Simulation summary

Crystal  Symmetry  System  Theory  Remark  Result
hydroxylated (-111) face of monoclinic-phase HfO2 bearing 2.3 terminal and 2.3 bridging OH groups per square nanometer  -  surface O atom (bonded to Hf, and to Ta of the adsorbate; accepting an H bond from O; level with the adsorbate-free surface's top heavy atom) beside the adsorbed product of the step O-H* + Ta(NtBu)(NEt2)3 → O-Ta(NtBu)(NEt2)2* + HNEt2, surface coverage 0.76 nm⁻²  PBEsol ΔSCF on r2SCAN+rVV10 geometries  its lab check passed, but had no case like this; the product may have lower forms  O 1s binding energy (referenced to the vacuum level of the adsorbate-free surface, calibrated to one measured line) 535.43 eV; ΔE_B(O 1s) relative to the substrate line 0.09 eV
HZO (HfZrO4)  Pc  Ga–La complex (Ga_Hf–La_Zr), polar orthorhombic phase, Hf and Zr in alternate (001) planes, charge -1, spin 1/2, about C1 symmetry, nucleus: O with 1 Hf at 2.12 Å, 1 O at 2.13 Å and 2 Zr at 2.15 to 2.19 Å, with the most spin  PBEsol on HSE06 geometries  this charge is never the stable one  Fermi contact hyperfine coupling a_iso of ¹⁷O -43.7 MHz; ¹⁷O dipolar hyperfine coupling T (A∥ = a_iso + 2T) -70.3 MHz; C_Q(¹⁷O) -5.96 MHz; spin-up minus spin-down electron count in the atom's Voronoi cell 0.439 electrons
β-Ga2O3  C2/m  vacancy of Ga next to interstitial H, on the Ga site with 4 O neighbours at a mean 1.84 Å, net spin 1 μB at charge -1 and 0 μB at charge -2, in a metastable form at charge -2  DD-r2SCAN  such values missed their lab check  vertical optical emission energy, conduction band to defect, charge -1 before capture 1.09 eV; vertical optical transition energy for electron ionization at q = -2 3.80 eV
substitutional Si on the Zr site in amorphous Ni50Zr50  -  averaged over sites  r²SCAN  not checked against measurements; a learned potential made the glass; only 2 sites gave a value  substitution energy with bulk Si and bulk Zr as reference states -0.85 eV
Al(CH3CH(CH2)CH3)2(acac) adsorbate on the (Al,Ru)-terminated RuAl(110) slab  -  acac: acetylacetonate  detailed balance with unit sticking on rev-vdW-DF2  this method missed its lab check on binding energies  log10 of the rate constant for desorption in s⁻¹ at 200 °C -5.3; log10 of the rate constant for desorption in s⁻¹ at 300 °C -0.5; log10 of the rate constant for desorption in s⁻¹ at 400 °C 2.8
unmodified MgO (100) surface  -  ordered monolayer of the phosphonic acid C10H6F17O3P (R-PO(OH)2 → RPO3H* + H*, R = 1H,1H,2H,2H-perfluorodecyl, H* on a surface anion), 2.84 × 10¹⁴ molecules/cm², 1 per cell  optB88-vdW on rev-vdW-DF2 geometries  not checked against measurements  reaction energy per molecule relative to the uncoated surface and gas-phase molecules (negative = favorable) -3.20 eV
unpassivated In0.5Ga0.5As(110) surface  -  etch step *Ga + *AsH2 + HF(g) → *Ga-F + AsH3(g) (HF turning AsH2 into AsH3, with its F going to Ga; once the site has reacted with 2 HF), simulation cell of 1.46 nm²  r2SCAN+rVV10  the alloy is an ordered stand-in; the saddle covers only a later part of the step; charges from the smooth valence density  AIM atomic charge of the reacting As at the TS geometry 0.27 e; AIM atomic charge of the reacting In at the TS geometry 0.95 e; AIM atomic charge of the reacting Ga at the TS geometry 1.20 e; AIM atomic charge of the reacting F at the TS geometry -0.73 e; AIM atomic charge of the reacting H at the TS geometry 0.43 e
GaAs (space group F-43m) doped with P to 1.4×10²¹ cm⁻³ (6.25% substitution of As)  -  neutral dopants arranged periodically, fixed undoped r2SCAN cell, without spin-orbit interaction  LAK on r2SCAN geometries  the same calculation in HSE06 missed its lab check  calculated doping-induced band gap change between the host-like band edges 0.021 eV
gas-phase reaction of SnCl4 with (CH3)2NNH2 to form Sn(CH3N(CH3)NH)Cl3 by proton transfer and HCl elimination  -  -  transition-state theory with Eckart tunneling on ωB97M-V//ωB97X-D3(BJ)  this method missed its lab check on rates  log₁₀ of the second-order rate constant (cm³ molecule⁻¹ s⁻¹) in the infinite-pressure limit at 100 °C -21.9; log₁₀ of the second-order rate constant (cm³ molecule⁻¹ s⁻¹) in the infinite-pressure limit at 200 °C -20.4; log₁₀ of the second-order rate constant (cm³ molecule⁻¹ s⁻¹) in the infinite-pressure limit at 300 °C -19.4; log₁₀ of the second-order rate constant (cm³ molecule⁻¹ s⁻¹) in the infinite-pressure limit at 400 °C -18.7
the aqueous equilibrium [Ag(C3H4N2)(OH)] + C3H3N2⁻ ⇌ [Ag(C3H3N2)2]⁻ + H2O  -  ligand, in any protonation state: imidazole  PBE0-D3(BJ)/SMD//B3LYP-D4 with 12 explicit outer waters  the same calculation in ωB97M-V/SMD missed its lab check; the method's mean absolute error on like measurements is 3.3 log units  lg K for complex formation at 25 °C 5.2
aqueous-phase rupture of the Si–N linkage in Si(CH3)(OH)2-NHSiH3, a cluster mimicking SiCN, by HF2⁻ in the presence of NH4⁺  -  3 extra explicit H2O, [preassociated etchant] = 1 M, associative mechanism  r2SCAN-D4/SMD//B3LYP-D4  this method missed its lab check; in ωB97M-V/SMD it lies below a neighboring minimum, so is no barrier from that side  G_rel of the 3rd TS (Si-N bond-breaking step, T = 25 °C, zero at isolated reactants) 9.1 kJ/mol
tungsten mononitride (WN)  Pm-3m  B diffusing interstitially  RPBE on rescaled r2SCAN geometries  not checked against measurements; a lower path may have been missed  classical energy barrier to three-dimensional migration (no ZPE) 5.15 eV; 3D diffusion barrier with r2SCAN zero-point correction 5.12 eV
CH3CH(CH3)OH on Ir(111) in the presence of preadsorbed EtCp (1.9 ligands/nm²)  -  in-plane cell area 1.61 nm²  rev-vdW-DF2  -  q_ads (Bader) 0.01 e; change in work function due to adsorption -0.10 eV; highest harmonic vibrational frequency of the adsorbate 3345 cm^-1
non-crystalline Ga-Zn oxide of metal composition Ga:Zn = 5:1  -  60 Ga atoms, quenched structure 6, no defects  r2SCAN with semicore states  such values missed their lab check; a learned potential made the glass  absolute gallium-71 quadrupolar coupling C_Q averaged over all gallium atoms 17.0 MHz; mean absolute ⁷¹Ga quadrupolar coupling constant C_Q over the 43 sites coordinated by 4 O atoms 18.0 MHz; mean absolute ⁷¹Ga quadrupolar coupling constant C_Q over the 14 sites coordinated by 5 O atoms 13.3 MHz; mean absolute ⁷¹Ga quadrupolar coupling constant C_Q over the 3 sites coordinated by 6 O atoms 20.6 MHz
HfF4 (-111)  -  reaction Hf(acac)* + F* + Sn(acac)2(g) → Hf(acac)2* + SnF(acac)(g) at a top Hf atom (originally bonded to 6 F), surface area of 1.78 nm² per cell  ωB97M-V//r2SCAN+rVV10  not checked against measurements  reaction energy for uptake of the ligand -0.72 eV
PtF6 adsorbed on Si-terminated PtSi(011) (axes b < a < c) precovered with 17.7 Pt per nm²  -  in-plane cell area 1.58 nm²  RPBE//rev-vdW-DF2  the same calculation in rev-vdW-DF2 missed its lab check on clean surfaces; an adsorbed state may be short-lived; it may split as it lands  change in adsorption energy relative to the clean surface (positive = weaker binding) 2.83 eV
Si substituting for C close to the interface between SiO2 and 4H-SiC(11-20)  -  at a depth of 3.8 Å in the 4H-SiC from interface 1, site bound to 4 Si  HISS  one site in one model; the same calculation in HSE06 missed its lab check  U_eff (q = +1) 0.54 eV
interfacial Ti replacing Sc in the CSL-matched interface of Al3Sc(111) with a two-layer graphene stack  -  solute density one per 0.87 nm², 3:16 coincidence cell, 30° rotation, graphene strained by 1.8% and 1.8%  r2SCAN+rVV10  not checked against measurements; an idealized interface, with no sites tried inside the graphene  bulk-to-free-surface segregation energy of a substitutional solute, bulk Al3Sc to Al3Sc fracture surface (negative ⇒ segregation favoured) -0.23 eV
aqueous cleavage of the Si-O bond of Si(CH3)2-O in the ring Si(CH3)2O(SiH2O) (a cluster model of a low-k organosilicate) by water (helped by H3PO4)  -  with 3 extra explicit water molecules and 1 M etchant, via an associative route  r2SCAN-D4/SMD//B3LYP-D4  this method missed its lab check; in ωB97M-V/SMD it lies below a neighboring minimum, so is no barrier from that side  ΔG of TS1 for Si-O bond formation at 25 °C with respect to the separate reactants 32.8 kJ/mol
formation of Al(CH3)2* and H* from AlH(CH3)2* on the Al/Ir-terminated IrAl(110) slab with PF3 preadsorbed at a surface density of 2.9 nm⁻²  -  in-plane cell area 1.02 nm²  harmonic transition-state theory on rev-vdW-DF2  this method missed its lab check on clean surfaces' barriers; a bond is so stretched that an adsorbate may be little more than its pieces; no saddle, as the path falls straight to the products  log10 of the forward rate coefficient in s⁻¹ at 200 °C 10.8; log10 of the forward rate coefficient in s⁻¹ at 300 °C 11.1; log10 of the forward rate coefficient in s⁻¹ at 400 °C 11.3; lg(k_rev/s⁻¹) at 300 °C, site-normalised, unit coverages 9.1
amorphous In-Ga-Zn oxide (In:Ga:Zn = 2:3:1)  -  Ga atom (neighbours O at 1.92, 1.93 and 2.04 Å; H at 1.54 Å; nearest metal Ga at 3.15 Å; 1.54 Å from the defect) at an O vacancy with one H 2.3 Å away (charge 0; as H on metal; the missing O was bonded to 2 Ga and 1 Zn; the metals nearest to the vacant site are Ga at 1.6 Å, Zn at 2.6 Å, Ga at 2.9 Å, Zn at 3.4 Å and Ga at 3.4 Å)  HSE06 on r2SCAN geometries  a learned potential made the glass; this form is never the stable one in HSE06  site-projected s spin magnetisation (PAW sphere) 0.006 electrons; p-projected spin density integrated over the atomic PAW sphere 0.006 electrons; d-orbital spin population in the atom's PAW sphere 0.001 electrons
pristine β-Si3N4(0001)  -  C atom (in C6H17N2Si; bonded to 2 H and Si, and to Si of the surface) of reacted SiMe2(NMe2)2 (split into C6H17N2Si (on N and Si) and H (on N)), surface coverage 0.67 nm⁻²  r2SCAN ΔSCF on r2SCAN+rVV10 geometries  not checked against measurements; the surface is metastable, as it has a lower form; other products may be lower  C 1s photoemission peak shift on the binding-energy scale, taking C coordinated to 3 H and one Si in vapor-phase SiMe2(NMe2)2 as zero -0.30 eV; C 1s BE shift (initial-state only, vs. C bound to 3 H and Si in (Me2N)2SiMe2 gas) 1.54 eV; C 1s core-level shift due to final-state relaxation (reference: carbon attached to 3 H and one Si in an isolated SiMe2(NMe2)2 molecule) -1.84 eV
bixbyite indium oxide  Ia-3  Mg–N complex (Mg_In–N_O), ground-state structure at each charge state q  HSE  the pair may not be bound; the supercell may bias an open shell's anisotropy; not checked against measurements  lowest eigenvalue of the elastic dipole tensor in charge state -1, with the Fermi level at the VBM (positive for lattice expansion) -1.3 eV; middle of the three eigenvalues of the elastic dipole P, charge state q = -1, Fermi level pinned at the VBM, P > 0 for expansion -0.6 eV; highest elastic dipole principal value for the defect with charge -1, Fermi level at the top of the valence band (expansion positive) 0.3 eV
rutile SnO2, clean (110) surface  -  ordered monolayer of the sulfonic acid C18H38O3S (R-SO3H → RSO3* + H*, R = octadecyl, H* on a surface anion), 4.66 × 10¹⁴ molecules/cm², 2 per cell  r2SCAN+rVV10 on rev-vdW-DF2 geometries  not checked against measurements; sensitive to the slab's thickness; not every molecule is bonded to the surface  reaction energy per molecule relative to the uncoated surface and gas-phase molecules (negative = favorable) -3.87 eV